DFT results

Ba2PdAu (P21/m) was studied in r²SCAN, where its spectral reflectance R(λ) at 450 nm equals 42 %, its spectral reflectance R(λ) at 550 nm equals 42 %, its spectral reflectance R(λ) at 633 nm equals 44 % and its spectral reflectance R(λ) at 650 nm equals 44 %.